First-principles data

Formula; Symmetry; Case; Functional; Computed bandgap energy [eV]
Cd1 Se4 Te1 Zn4; R3m, #160; +0.8% biaxial strain in the (11-20) plane; rVV10; 0.0
PbHg4SeTe4; R3m; on the lattice of CdHg4SeTe4; M06-SX; 0.3
Ba1 O4 Pb3; I4mm, #107; -; hybrid DFT (HSE06); 2.8
Sn4GeSi3; Cm; -; DFT (LDA); 0.4
Cd1 Mg1 P1 Sb3 Si2; P1, #1; -; hybrid DFT (HSE06); 1.3
C1 Ge3 Si2; P3m1, #156; +0.8% biaxial strain in the (11-20) plane; DFT (LDA); 0.0
H6 Os1 Th1; R-3m, #166; -; hybrid DFT (HSE06); 3.2
Mg4 O5 Zn1; Immm, #71; -3% biaxial strain in the (010) plane, other dimensions held; AK13; 5.0
Al1 P2 Y1; P3m1, #156; -; HSE06@PBE; 2.1
Nb2 Ni1 Ru1 Sn2; I-42d, #122; -; DFT (PBEsol); 0.2
GeSi3; P3m1; at 4 GPa; GLLB-SC; 0.6
Ba3 O6 Se1; R-3, #148; -; PBE0; 5.6
Al1 Lu1 Nb2 O8; Cm, #8; on the lattice of LuGaNb2O8; hybrid DFT (HSE06); 4.8
Cd2 Pb1 Se1 Te2; Cm, #8; +0.75% uniaxial strain along [010]; HSEsol; 1.8
Br1 Cl1 H1 Li1; Cm, #8; -; RS-DDH; 8.0
Al2 In1 N3; P3m1, #156; +1.5% uniaxial strain along [0001]; DFT (r2SCAN); 1.4